First-principles data

| Formula | Symmetry | Functional | Reflectance (450 nm) [%] | Reflectance (550 nm) [%] | Reflectance (633 nm) [%] | Reflectance (650 nm) [%] |
|---|---|---|---|---|---|---|
| Nb2Pd3Pt4 | C2/m, #12 | DFT (r2SCAN) | 59 | 57 | 58 | 58 |
| LaNiIr2Al4 | R-3m, #166 | DFT (r2SCAN) | 48 | 54 | 55 | 56 |
| YNi6Ga4 | P-6m2, #187 | DFT (r2SCAN) | 42 | 55 | 61 | 62 |
| Sc2Co3Pt | P63/mmc | DFT (r2SCAN) | 56 | 56 | 60 | 60 |
| Ba2Pd12Si7 | P-6, #174 | DFT (r2SCAN) | 47 | 52 | 60 | 61 |
| GeTe3 | Pmm2, #25 | r2SCAN+rVV10 | 78 | 70 | 62 | 63 |
| La2Pt3Sb | Fmmm, #69 | DFT (r2SCAN) | 49 | 49 | 52 | 53 |
| HfTaPt4 | C2/m, #12 | DFT (r2SCAN) | 47 | 43 | 42 | 42 |
| Sc3FeCo2 | P4/mmm, #123 | DFT (r2SCAN) | 49 | 45 | 42 | 43 |
| YZn | Cmcm, #63 | DFT (r2SCAN) | 38 | 58 | 61 | 60 |
| Ba2SrZn9 | R-3m, #166 | DFT (r2SCAN) | 60 | 57 | 56 | 56 |
| NiSnAs | Pmn21, #31 | DFT (r2SCAN) | 59 | 60 | 61 | 60 |
| barium monosilicide | Cmcm, #63 | DFT (r2SCAN) | 41 | 37 | 41 | 41 |
| Co2Pt3Zn | P4/mmm | DFT (r2SCAN) | 59 | 60 | 59 | 59 |
| Ba9Sn3N2 | P-3m1, #164 | DFT (r2SCAN) | 39 | 48 | 44 | 42 |
| Ta2Pt9Zn | P4/mmm, #123 | DFT (r2SCAN) | 61 | 57 | 57 | 57 |
| Nb11W | Immm | DFT (r2SCAN) | 57 | 55 | 57 | 58 |
| SrZn2Ge2 | P4/nmm, #129 | DFT (r2SCAN) | 56 | 48 | 44 | 43 |
| CaPdPt3B | P6/mmm | DFT (r2SCAN) | 53 | 58 | 60 | 59 |
| Hf3Au2Ga4 | C2/m, #12 | DFT (r2SCAN) | 50 | 51 | 52 | 53 |
| MgCu2Ga4 | C2/m, #12 | DFT (r2SCAN) | 75 | 76 | 75 | 75 |
| Ta4AuGaC2 | P-6m2, #187 | DFT (r2SCAN) | 47 | 54 | 55 | 56 |
| Hf3SiC | Cmcm, #63 | DFT (r2SCAN) | 43 | 42 | 43 | 44 |
| BaYMn2O5 | P4/mmm | r2SCAN+U | 13 | 10 | 7 | 7 |